Calculated properties

Formula & Case & Method & Remark & Result \\
\hline
Si0.5Ge0.5(100)-(2×1), with one Cl on each dimer atom & surface Ge atom (bonded to Cl, Si and Ge, and to C of the adsorbate; 2.0 Å below the adsorbate-free surface's top heavy atom) beside reacted C2H4 (inserted into a surface Ge-Si bond), coverage 0.82 per nm² & r2SCAN ΔSCF on r2SCAN+rVV10 geometries & one random arrangement of the alloy; a 3p hole stands in for the 3d one; other products may be lower & Ge 3d5/2 binding energy (referenced to the vacuum level of the adsorbate-free surface, calibrated to one measured line) 35.61 eV; Ge 3d5/2 binding energy shift relative to the substrate peak 0.63 eV; Ge 3d5/2 BE shift from the substrate line (initial-state part only) 0.27 eV; final-state term of ΔEB(Ge 3d5/2) relative to the substrate peak 0.36 eV \\
clean Ge(100)-p(2×2) with buckled dimers & surface Ge atom (bonded to 3 Ge, and to Ti of the adsorbate; 0.3 Å below the adsorbate-free surface's top heavy atom) beside the adsorbed product of the step Ti(NMe2)4 → Ti(NMe2)3* + NMe2*, adsorption density 0.78 nm⁻² & HSE06 ΔSCF on r2SCAN+rVV10 geometries & its lab check passed, but had no case like this; a 3p hole stands in for the 3d one; the product may have lower forms & Ge 3d5/2 binding energy (referenced to the vacuum level of the adsorbate-free surface, calibrated to one measured line) 33.55 eV; Ge 3d5/2 binding energy shift relative to the substrate peak -0.27 eV \\